First-principles data

| Compound | Space group | Method | Result |
|---|---|---|---|
| Ba2Ga4Ge3Sn | P-4m2 | DFT-r2SCAN | ε″ (interband, 0.5 eV) 29; ε″ (interband, 0.75 eV) 22; ε″ (interband, 1 eV) 21; ε″ (interband, 1.25 eV) 16; ε″ (interband, 1.5 eV) 17; ε″ (interband, 2 eV) 20 |
| BaSn2Zn2 | P4/nmm | DFT-r2SCAN | ε″ (interband, 0.5 eV) 45; ε″ (interband, 0.75 eV) 19; ε″ (interband, 1 eV) 10; ε″ (interband, 1.25 eV) 8.6; ε″ (interband, 1.5 eV) 16; ε″ (interband, 2 eV) 23 |
| CrTe2 | Cmce | r2SCAN+rVV10 | ε″ (interband, 0.5 eV) 22; ε″ (interband, 0.75 eV) 18; ε″ (interband, 1 eV) 13; ε″ (interband, 1.25 eV) 11; ε″ (interband, 1.5 eV) 8.6; ε″ (interband, 2 eV) 7.9 |
| AgLa3Ni8 | R3m | DFT-r2SCAN | ε″ (interband, 0.5 eV) 61; ε″ (interband, 0.75 eV) 54; ε″ (interband, 1 eV) 50; ε″ (interband, 1.25 eV) 46; ε″ (interband, 1.5 eV) 31; ε″ (interband, 2 eV) 22 |
| AlNi9Si2 | P4/mmm | DFT-r2SCAN | ε″ (interband, 0.5 eV) 25; ε″ (interband, 0.75 eV) 56; ε″ (interband, 1 eV) 75; ε″ (interband, 1.25 eV) 69; ε″ (interband, 1.5 eV) 51; ε″ (interband, 2 eV) 27 |
| GeIr2SiSr | P4/nmm | DFT-r2SCAN | ε″ (interband, 0.5 eV) 48; ε″ (interband, 0.75 eV) 41; ε″ (interband, 1 eV) 37; ε″ (interband, 1.25 eV) 30; ε″ (interband, 1.5 eV) 28; ε″ (interband, 2 eV) 13 |
| Au2Cu2Mg2ScZr | P-4m2 | DFT-r2SCAN | ε″ (interband, 3 eV) 8.6; ε″ (interband, 5 eV) 8.8 |
| CeCu3F12Li4 | Im-3 | r2SCAN+U | ε″ (interband, 3 eV) 0.00; ε″ (interband, 5 eV) 0.58 |
| HfMg3Rh4 | P4/mmm | DFT-r2SCAN | ε″ (interband, 3 eV) 10; ε″ (interband, 5 eV) 9.8 |
| Pd8Ag | I4/mmm | DFT-r2SCAN | ε″ (interband, 3 eV) 9.5; ε″ (interband, 5 eV) 5.1 |
| Ag3Zn3Al | P63/m | DFT-r2SCAN | ε″ (interband, 0.5 eV) 69; ε″ (interband, 0.75 eV) 21; ε″ (interband, 1 eV) 11; ε″ (interband, 1.25 eV) 7.7; ε″ (interband, 1.5 eV) 7.0; ε″ (interband, 2 eV) 17 |
| Cu2Ge2Tm | I4/mmm | DFT-r2SCAN | ε″ (interband, 3 eV) 13; ε″ (interband, 5 eV) 10 |
| Fe2HoSi2 | I4/mmm | DFT-r2SCAN | ε″ (interband, 3 eV) 12; ε″ (interband, 5 eV) 8.0 |
| V6NiAu | Pm-3 | DFT-r2SCAN | ε″ (interband, 0.5 eV) 98; ε″ (interband, 0.75 eV) 69; ε″ (interband, 1 eV) 54; ε″ (interband, 1.25 eV) 51; ε″ (interband, 1.5 eV) 47; ε″ (interband, 2 eV) 34 |
| MgO6ReSr2 | C2/m | DFT-r2SCAN | ε″ (interband, 0.5 eV) 3.8; ε″ (interband, 0.75 eV) 0.48; ε″ (interband, 1 eV) 0.06; ε″ (interband, 1.25 eV) 0.00; ε″ (interband, 1.5 eV) 0.00; ε″ (interband, 2 eV) 0.00 |
| NiPS | Pmn21 | DFT-r2SCAN | ε″ (interband, 3 eV) 17; ε″ (interband, 5 eV) 6.4 |
| AlZn3Zr2 | Fmmm | DFT-r2SCAN | ε″ (interband, 3 eV) 11; ε″ (interband, 5 eV) 11 |
| BaSn3Zn4 | P4/mmm | DFT-r2SCAN | ε″ (interband, 0.5 eV) 46; ε″ (interband, 0.75 eV) 39; ε″ (interband, 1 eV) 36; ε″ (interband, 1.25 eV) 40; ε″ (interband, 1.5 eV) 23; ε″ (interband, 2 eV) 20 |
| BiMg6Zr | Amm2 | DFT-r2SCAN | ε″ (interband, 0.5 eV) 63; ε″ (interband, 0.75 eV) 55; ε″ (interband, 1 eV) 44; ε″ (interband, 1.25 eV) 47; ε″ (interband, 1.5 eV) 39; ε″ (interband, 2 eV) 28 |
| AgLa2Sn | Fm-3m | DFT-r2SCAN | ε″ (interband, 0.5 eV) 52; ε″ (interband, 0.75 eV) 34; ε″ (interband, 1 eV) 17; ε″ (interband, 1.25 eV) 22; ε″ (interband, 1.5 eV) 26; ε″ (interband, 2 eV) 19 |
| Ta5Nb4Au | P4/mmm | DFT-r2SCAN | ε″ (interband, 0.5 eV) 131; ε″ (interband, 0.75 eV) 73; ε″ (interband, 1 eV) 42; ε″ (interband, 1.25 eV) 35; ε″ (interband, 1.5 eV) 23; ε″ (interband, 2 eV) 14 |
| BiMg4Sn | C2/m | DFT-r2SCAN | ε″ (interband, 3 eV) 26; ε″ (interband, 5 eV) 4.6 |
| HfRu3Ti2 | P4/mmm | DFT-r2SCAN | ε″ (interband, 0.5 eV) 15; ε″ (interband, 0.75 eV) 22; ε″ (interband, 1 eV) 20; ε″ (interband, 1.25 eV) 18; ε″ (interband, 1.5 eV) 19; ε″ (interband, 2 eV) 35 |
| CmAs | Fm-3m | r2SCAN+rVV10 | ε″ (interband, 0.5 eV) 11; ε″ (interband, 0.75 eV) 13; ε″ (interband, 1 eV) 10; ε″ (interband, 1.25 eV) 10; ε″ (interband, 1.5 eV) 10; ε″ (interband, 2 eV) 9.7 |